AgNi2SbTe4 (space group I-42m) by SevenNet-l3i5 (machine-learned potential) (remark: without LO-TO splitting) -> top zone-centre optical mode 210 cm-1